## SrNiCu2Ga4 [R-3m]
DFT (PBEsol) results
formation energy: -0.3 eV/atom

## antiperovskite Ti₃InN, Al dopant on an In site, 1 in 8
r2SCAN meta-GGA results
lattice constant a: 4.173 Å
mean distance from the doped site to its 12 nearest neighbours: 2.853 Å
change in volume per atom: -0.539 %